Calculated properties

WC gives monoclinic Br₂FeH₄O₂ (C2/m) (↑↑↓↓ spin order) a calculated VBM–CBM gap of 0.00 eV.
GW (G0W0@LDA) predicts that InAl3P4 (Amm2) (-2% biaxial strain in the (100) plane) has a calculated VBM–CBM gap of 2.08 eV.
SCAN0 predicts that orthorhombic SiTe (Cmc2₁) (+0.75% uniaxial strain parallel to [001]) has a calculated VBM–CBM gap of 1.72 eV. As measured, unstrained SiTe (amorphous) has an optical gap of 1.24 eV (mobility edge to mobility edge transition, pump-probe reflectivity).
hybrid DFT (HSE06) gives WCo4Rh4 (Cm) a calculated VBM–CBM gap of 0.00 eV.
HSE12s gives tetragonal AlCuRu₂ (P4/mmm) a calculated VBM–CBM gap of 0.00 eV.
MS0 predicts that orthorhombic ordered AlP₀.₈₇₅As₀.₁₂₅ (Fmm2) has a calculated VBM–CBM gap of 2.09 eV.
hybrid DFT (HSE06) gives tetragonal InLuSn₂ (P4/nmm) (sheared by +1.5% between the [110] and [001] axes) a calculated VBM–CBM gap of 0.00 eV.
hybrid DFT (HSE06) gives tetragonal AuPdV₂ (P4/mmm) (lattice parameters set to V₂PdCu values) a calculated VBM–CBM gap of 0.00 eV.
TASK predicts that trigonal HgSe₂Te₄Zn₅ (P3m1) has a calculated VBM–CBM gap of 1.10 eV.
TM gives Ruddlesden–Popper Cd₂F₇K₃ a calculated VBM–CBM gap of 3.56 eV.
hybrid DFT (HSE06) gives cubic AuY₂Zn (Fm3̄m) a calculated VBM–CBM gap of 0.00 eV.
hybrid DFT (HSE06) gives orthorhombic B₂Fe₅ (Cmmm) a calculated VBM–CBM gap of 0.00 eV.
r2SCAN50 predicts that trigonal S₆Sn₂Zr (P3̄1m) (P3̄1m chemical order, 67% hetero-pairs) has a calculated VBM–CBM gap of 4.16 eV.
vdW-DF predicts that Ta4Nb3W (P4/mmm) (+1.6% uniaxial strain along [100]) has a calculated VBM–CBM gap of 0.00 eV.
hybrid DFT (HSE06) predicts that triclinic NbPt₁₄V (P1̄) has a calculated VBM–CBM gap of 0.00 eV.
hybrid DFT (HSE06) gives Fr2AgCl6 (Fm-3m) (at 4.5 GPa) a calculated VBM–CBM gap of 0.00 eV.